ordered In0.75Al0.25As (space group P-43m), silver at an interstitial site, an ordered alloy / DD-RSH-CAM / nearest-neighbor Ag-As distance (charge state +1) 2.66 Å